Calculated properties

DFT-PBEsol predicts that a neutral N vacancy (site 3 of 5) in Ta3W5C3N5 (Pm) (32-atom cell, from the pure elements) has a formation enthalpy of 1.7 eV.
r2SCAN+rVV10 predicts that the neutral point defect Oᵢ in V₂ReMoS₈ (Pmm2) (24-site supercell, all Δμ = 0 relative to the elemental phases) has a formation enthalpy of 1.6 eV.
optPBE-vdW predicts that a neutral Ti vacancy (site 3 of 4) in Hf2Ti6C5 (Cm) (26-atom cell, from the pure elements) (remark: doubtful: it includes the strain energy of another functional's geometry) has a formation enthalpy of 5.7 eV.
DFT (LDA) gives the neutral point defect V_As (site 1 of 5) in InGa₆P₂As₅ (Imm2) (28-site supercell, all Δμ = 0 relative to the elemental phases) (remark: doubtful: it includes the strain energy of another functional's geometry) a formation enthalpy of 2.6 eV.
r2SCAN+SOC predicts that the neutral point defect V_Sn in Pd₉AgSn₂ (P4/mmm) (24-site supercell, all Δμ = 0 relative to the elemental phases) (remark: doubtful: it includes the strain energy of another functional's geometry) has a formation enthalpy of 3.3 eV.
DFT-HSE06 predicts that the neutral point defect V_Pd (next to 1 Se and 5 Te) in ordered PdTe₁.₅Se₀.₅ (P2₁) (24-site supercell, all Δμ = 0 relative to the elemental phases) (remark: doubtful: it includes the strain energy of another functional's geometry) has a formation enthalpy of 1.0 eV.
SevenNet-l3i5 (machine-learned potential) predicts that a neutral Co-on-Zn antisite (12-fold site) in HfCo4Zn8 (C2/m) (26-atom cell, from the pure elements) has a formation enthalpy of -0.2 eV.
LAK gives the neutral point defect V_H in K₂NaRhH₆ (P3̄m1) (30-site supercell, all Δμ = 0 relative to the elemental phases) (remark: doubtful: it includes the strain energy of another functional's geometry) a formation enthalpy of 1.2 eV.